Computed values

compound	system	functional	remark	result
monoclinic (P21/c) ZrO2 with Y on 3.12% of the cation sites and Nb on 3.12% of the cation sites	stress-free, one quasi-random Zr30YNbO64 cell	r²SCAN	-	⟨ε^S⟩, static relative permittivity 20.5; smallest principal component of the clamped static dielectric tensor 16.7; intermediate principal clamped static permittivity ε^S 21.5; maximum principal static dielectric constant, strain-clamped 23.3
aminated (001) monoclinic HfO2 covered by 3.8 bridging NH2 and 3.8 bridging OH per square nanometre	etch step *Hf + *NH2 + HF(g) + NH3(g) → *Hf-F + NH3(g) + NH3(g) (HF turning NH2 into NH3, with NH3 as the proton's relay), cell area 1.06 nm²	transition-state theory on rev-vdW-DF2//r2SCAN+rVV10	not checked against measurements; a lower path may exist; the products lie above the transition state; the surface is metastable, as it has a lower form	log10 of the unimolecular rate constant in s⁻¹ at 25 °C, adsorbed state to transition state 11.2; log10 of the unimolecular rate constant in s⁻¹ at 250 °C, adsorbed state to transition state 11.7; log10 of the unimolecular rate constant in s⁻¹ at 600 °C, adsorbed state to transition state 11.9
gas-phase dissociative ionization e⁻ + GaH2(OMe) → GaH2⁺ + OCH3 + 2 e⁻	-	B2GP-PLYP-D3(BJ)//ωB97X-D3(BJ)	not checked against measurements	thermochemical reaction threshold ΔE(0 K) 11.03 eV
SiF4(ads) on TaSi2(10-12) with Si termination	-	rev-vdW-DF2	this method missed its lab check on binding energies	ΔG_ads (harmonic approximation, 200 °C, 10 Pa) 0.85 eV; ΔG_ads (harmonic approximation, 300 °C, 10 Pa) 1.06 eV; ΔG_ads (harmonic approximation, 400 °C, 10 Pa) 1.26 eV